Simulation summary

1. hydroxylated (101) face of α-cristobalite SiO2 with 4.9 OH nm⁻² present as single silanols, band of the O-H stretch of weakly hydrogen-bonded OH bonded to Si (the lower in wavenumber of 2 such; one mode per cell) at the reacting site before the step O-H* + Hf(MeCp)2Me(OMe) → O-Hf(MeCp)2Me* + MeOH, cell covering 1.6 square nanometres: r2SCAN+rVV10 (remark: such values missed their lab check in r2SCAN+rVV10; rough for a hydrogen-bonded group) Morse-corrected vibrational frequency 3500 cm^-1